DFT results

At the HSE06 + transition-state theory with a kT/h prefactor level, regular network O atom close to the interface of amorphous HfO2 on amorphous InGaZn4O7 (1.0 Å into the amorphous HfO2 from interface 1, total charge +1, reaction: O-H → H on another O, sought towards the channel's middle) (remark: one path at one site in one model; not checked against measurements) shows a log10 of the zero-point-corrected forward rate per second (at 125 °C) of 10.9, a log10 of the zero-point-corrected forward rate per second (at 400 °C) of 12.0, a log10 of the zero-point-corrected reverse rate per second (at 125 °C) of 9.9 and a log10 of the zero-point-corrected reverse rate per second (at 400 °C) of 11.4. According to HISS + transition-state theory with a kT/h prefactor, threefold-coordinated Si atom bonded to two N and one O, close to the Si4O5N2/Si(001) interface (1.9 Å into the amorphous Si4O5N2 from interface 1, total charge 0, reaction: Si• + HF → Si-F + H) (remark: one path at one site in one model; the bonds that change differ from those named; the released atom ends up bonded, not free; may include a change elsewhere in the stack; not checked against measurements) has a log10 of the zero-point-corrected forward rate per second (at 125 °C) of 0.1 and a log10 of the zero-point-corrected forward rate per second (at 400 °C) of 5.6. According to HISS + transition-state theory with a kT/h prefactor, an O-vacancy defect near the SiO2/Si(001) interface, structure 2 (5.0 Å into the amorphous SiO2 from interface 1, total charge 0, reaction: Si-Si + H2O → Si-OH + H-Si) (remark: one path at one site in one model; may include a change elsewhere in the stack; not checked against measurements) has a log10 of the zero-point-corrected forward rate per second (at 125 °C) of -3.8, a log10 of the zero-point-corrected forward rate per second (at 400 °C) of 3.3, a log10 of the zero-point-corrected reverse rate per second (at 125 °C) of -29.8 and a log10 of the zero-point-corrected reverse rate per second (at 400 °C) of -12.1. According to HSE06 + transition-state theory with a kT/h prefactor, an interfacial Si dangling bond with two Si and one Ge neighbours at HfO2/SiO2 on Si0.75Ge0.25(001) coherently strained to Si (0.4 Å into the Si0.75Ge0.25 from interface 1, the upper (001) face of Si0.75Ge0.25 against SiO2, total charge 0, reaction: Si-H → bare Si + H in a nearby bond) (remark: one path at one site in one model; this method missed its lab check) has a log10 of the zero-point-corrected forward rate per second (at 125 °C) of -18.5 and a log10 of the zero-point-corrected forward rate per second (at 400 °C) of -5.4. According to r2SCAN+rVV10 + transition-state theory with a kT/h prefactor, regular Ga–O bond near the interface between amorphous InGa3Zn2O8 and amorphous HfO2 on top of it (2.2 Å into the amorphous InGa3Zn2O8 from interface 1, total charge 0, reaction: Ga-O + H2O → Ga-OH + H-O) (remark: one path at one site in one model; may include a change elsewhere in the stack; not checked against measurements) has a log10 of the zero-point-corrected forward rate per second (at 125 °C) of 6.0, a log10 of the zero-point-corrected forward rate per second (at 400 °C) of 9.1, a log10 of the zero-point-corrected reverse rate per second (at 125 °C) of 6.3 and a log10 of the zero-point-corrected reverse rate per second (at 400 °C) of 9.2. At the HSE06 + transition-state theory with a kT/h prefactor level, missing O atom near the interface of amorphous SiO2 with amorphous InGaZnO4, atomistic model 2 (5.4 Å into the amorphous SiO2 from interface 1, total charge 0, reaction: Si-Si + H2O → Si-OH + H-Si) (remark: one path at one site in one model; may include a change elsewhere in the stack; not checked against measurements) shows a log10 of the zero-point-corrected forward rate per second (at 125 °C) of -16.3, a log10 of the zero-point-corrected forward rate per second (at 400 °C) of -4.2, a log10 of the zero-point-corrected reverse rate per second (at 125 °C) of -16.8 and a log10 of the zero-point-corrected reverse rate per second (at 400 °C) of -4.4. At the HISS + transition-state theory with a kT/h prefactor level, a vacant oxygen site near the boundary between amorphous SiO2 and the (-201) face of β-phase Ga2O3 (1.0 Å into the β-Ga2O3 from interface 1, total charge +1, reaction: H in the O vacancy → the vacancy + H on a nearby anion) (remark: one path at one site in one model; not checked against measurements) shows a log10 of the zero-point-corrected forward rate per second (at 125 °C) of -15.1, a log10 of the zero-point-corrected forward rate per second (at 400 °C) of -3.4, a log10 of the zero-point-corrected reverse rate per second (at 125 °C) of 9.1 and a log10 of the zero-point-corrected reverse rate per second (at 400 °C) of 10.9. According to r2SCAN+rVV10 + transition-state theory with a kT/h prefactor, regular In–O bond near the interface between amorphous InGaZnO4 and amorphous Al2O3 on top of it (3.3 Å into the amorphous InGaZnO4 from interface 2, total charge 0, reaction: In-O + H2 → In-H + H-O) (remark: one path at one site in one model; may include a change elsewhere in the stack; not checked against measurements) has a log10 of the zero-point-corrected forward rate per second (at 125 °C) of -0.2 and a log10 of the zero-point-corrected forward rate per second (at 400 °C) of 5.4. According to r2SCAN + transition-state theory with a kT/h prefactor, a Ge dangling bond back-bonded to three Ge atoms near the GeO2/Ge(001) interface (1.5 Å into the Ge from interface 2, total charge +1, reaction: Ge-H → bare Ge + H in a nearby bond) (remark: one path at one site in one model; a carrier stays in the bands, so the reacting atoms have another charge; not checked against measurements) has a log10 of the zero-point-corrected forward rate per second (at 125 °C) of -11.2, a log10 of the zero-point-corrected forward rate per second (at 400 °C) of -1.1, a log10 of the zero-point-corrected reverse rate per second (at 125 °C) of 5.6 and a log10 of the zero-point-corrected reverse rate per second (at 400 °C) of 8.8. At the HISS + transition-state theory with a kT/h prefactor level, a Si dangling bond (backed by two Si and one Ge, a model of the Pb1 centre) near the interface of SiO2 on Si0.75Ge0.25(001) strained to Si (1.0 Å into the Si0.75Ge0.25 from interface 1, total charge +1, reaction: Si-H + H on an anion → bare Si + H2) (remark: one path at one site in one model; the H2 is bound to the site; the reactants have a lower arrangement; the same calculation in HSE06 missed its lab check) shows a log10 of the zero-point-corrected forward rate per second (at 125 °C) of 9.6 and a log10 of the zero-point-corrected forward rate per second (at 400 °C) of 11.2. According to r2SCAN + transition-state theory with a kT/h prefactor, V_O defect in the interface region of a-Al2O3 on a-InGa3Zn2O8 (0.3 Å into the amorphous InGa3Zn2O8 from interface 1, total charge 0, reaction: the O vacancy + H2 → 2 H on its cations) (remark: one path at one site in one model; not checked against measurements) has a log10 of the zero-point-corrected forward rate per second (at 125 °C) of -3.8 and a log10 of the zero-point-corrected forward rate per second (at 400 °C) of 3.3. At the HSE06 + transition-state theory with a kT/h prefactor level, a regular Hf-O bond near the interface of monoclinic HfO2(001) on amorphous SiO2 (0.3 Å into the monoclinic HfO2 from interface 1, total charge 0, reaction: Hf-O + NH3 → Hf-NH2 + H-O) (remark: one path at one site in one model; not checked against measurements) shows a log10 of the zero-point-corrected forward rate per second (at 125 °C) of -14.2, a log10 of the zero-point-corrected forward rate per second (at 400 °C) of -2.9, a log10 of the zero-point-corrected reverse rate per second (at 125 °C) of 3.2 and a log10 of the zero-point-corrected reverse rate per second (at 400 °C) of 7.4. According to RPBE + transition-state theory with a kT/h prefactor, regular Al–O bond near the interface between amorphous In3GaZn2O8 and amorphous Al2O3 on top of it (0.1 Å into the amorphous In3GaZn2O8 from interface 1, total charge 0, reaction: Al-O + H2 → Al-H + H-O) (remark: one path at one site in one model; not checked against measurements) has a log10 of the zero-point-corrected forward rate per second (at 125 °C) of -12.3, a log10 of the zero-point-corrected forward rate per second (at 400 °C) of -1.8, a log10 of the zero-point-corrected reverse rate per second (at 125 °C) of 0.1 and a log10 of the zero-point-corrected reverse rate per second (at 400 °C) of 5.6. At the r2SCAN + transition-state theory with a kT/h prefactor level, V_O defect in the interface region of a-HfO2 on a-In3GaZn2O8 (0.5 Å into the amorphous In3GaZn2O8 from interface 1, total charge 0, reaction: the O vacancy + H2 → 2 H on its cations) (remark: one path at one site in one model; not checked against measurements) shows a log10 of the zero-point-corrected forward rate per second (at 125 °C) of 1.9, a log10 of the zero-point-corrected forward rate per second (at 400 °C) of 6.6, a log10 of the zero-point-corrected reverse rate per second (at 125 °C) of 1.8 and a log10 of the zero-point-corrected reverse rate per second (at 400 °C) of 6.6. According to r2SCAN+rVV10 + transition-state theory with a kT/h prefactor, a regular Si-O bond near the interface of nitrided SiO2 on 4H-SiC(11-20) (0.7 Å into the amorphous SiO2 from interface 1, total charge 0, reaction: Si-O + H2O → Si-OH + H-O) (remark: one path at one site in one model; may include a change elsewhere in the stack; not checked against measurements) has a log10 of the zero-point-corrected forward rate per second (at 125 °C) of -0.9, a log10 of the zero-point-corrected forward rate per second (at 400 °C) of 5.0, a log10 of the zero-point-corrected reverse rate per second (at 125 °C) of 10.8 and a log10 of the zero-point-corrected reverse rate per second (at 400 °C) of 11.9. At the HSE06 + transition-state theory with a kT/h prefactor level, a Si dangling bond (backed by two Si and one O) near the interface of HfO2/SiO2 on Si(001) (0.5 Å into the Si from interface 4, the lower (001) face of Si against SiO2, total charge +1, reaction: Si-H + H on an anion → bare Si + H2) (remark: one path at one site in one model; the reactants have a lower arrangement; this method missed its lab check) shows a log10 of the zero-point-corrected forward rate per second (at 125 °C) of 4.1 and a log10 of the zero-point-corrected forward rate per second (at 400 °C) of 7.9. At the HISS + transition-state theory with a kT/h prefactor level, a regular As-As bond near the interface of Al2O3 on As-terminated In0.5Ga0.5As(001) (1.2 Å into the In0.5Ga0.5As from interface 1, the upper As-terminated (001) face of In0.5Ga0.5As against Al2O3, total charge +1, reaction: among the atoms of As-H-As, a step that breaks As-As and As-H and forms As-As, O-H and Al-O) (remark: one path at one site in one model; a more direct path may be much lower; more than one step, with one saddle converged; not checked against measurements) shows a log10 of the zero-point-corrected forward rate per second (at 125 °C) of -20.7 and a log10 of the zero-point-corrected forward rate per second (at 400 °C) of -6.8. According to HSE06 + transition-state theory with a kT/h prefactor, an In dangling bond (backed by two As and one O) near the interface of HfO2 on In-terminated InAs(001) (0.3 Å into the InAs from interface 1, the upper cation-terminated (001) face of InAs against HfO2, total charge +1, reaction: In-H + H in a bond of the channel → bare In + H2) (remark: one path at one site in one model; the bonds that change differ from those named; not checked against measurements) has a log10 of the zero-point-corrected forward rate per second (at 125 °C) of 3.3, a log10 of the zero-point-corrected forward rate per second (at 400 °C) of 7.4, a log10 of the zero-point-corrected reverse rate per second (at 125 °C) of 2.1 and a log10 of the zero-point-corrected reverse rate per second (at 400 °C) of 6.7. According to r2SCAN+rVV10 + transition-state theory with a kT/h prefactor, a regular Al-O bond near the interface of amorphous Al2O3 on amorphous InGaZn4O7 (1.3 Å into the amorphous Al2O3 from interface 2, total charge 0, reaction: among the atoms of Al-O + HF, a step that breaks Ga-O, In-O, Zn-F, Zn-O, O-Al, O-H, Al-O and Al-O and forms In-O, Zn-O, O-Al, O-H, O-Al, Al-O, Al-F and Al-F) (remark: one path at one site in one model; a more direct path may be much lower; more than one step, with one saddle converged; not checked against measurements) has a log10 of the zero-point-corrected forward rate per second (at 125 °C) of -9.5, a log10 of the zero-point-corrected forward rate per second (at 400 °C) of -0.1, a log10 of the zero-point-corrected reverse rate per second (at 125 °C) of -4.3 and a log10 of the zero-point-corrected reverse rate per second (at 400 °C) of 3.0. At the r2SCAN+rVV10 + transition-state theory with a kT/h prefactor level, an N dangling bond (backed by two Si) near the interface of Si3N4 on the polar faces of GaN (3.3 Å into the amorphous Si3N4 from interface 2, the N face, (000-1), of GaN against Si3N4, total charge 0, reaction: N• + H2 → N-H + H) (remark: one path at one site in one model; the released atom ends up bonded, not free; more than one step, with one saddle converged; not checked against measurements) shows a log10 of the zero-point-corrected forward rate per second (at 125 °C) of 9.7 and a log10 of the zero-point-corrected forward rate per second (at 400 °C) of 11.3. According to HSE06 + transition-state theory with a kT/h prefactor, a near-interface N dangling bond back-bonded to three Ga for SiO2 on polar GaN faces (0.9 Å into the GaN from interface 2, the N face, (000-1), of GaN against SiO2, total charge 0, reaction: N• + H2 → N-H + H) (remark: one path at one site in one model; a higher saddle may be missing; not checked against measurements) has a log10 of the zero-point-corrected forward rate per second (at 125 °C) of -1.8, a log10 of the zero-point-corrected forward rate per second (at 400 °C) of 4.5, a log10 of the zero-point-corrected reverse rate per second (at 125 °C) of -7.3 and a log10 of the zero-point-corrected reverse rate per second (at 400 °C) of 1.2. At the r2SCAN + transition-state theory with a kT/h prefactor level, an N dangling bond (backed by two Si) near the interface of Si3N4 on the polar faces of Al0.25Ga0.75N (3.3 Å into the amorphous Si3N4 from interface 2, the N face, (000-1), of Al0.25Ga0.75N against Si3N4, total charge +1, reaction: N-H + H on an anion → bare N + H2) (remark: one path at one site in one model; a lower spin state wasn't relaxed; not checked against measurements) shows a log10 of the zero-point-corrected forward rate per second (at 125 °C) of -47.7 and a log10 of the zero-point-corrected forward rate per second (at 400 °C) of -22.7.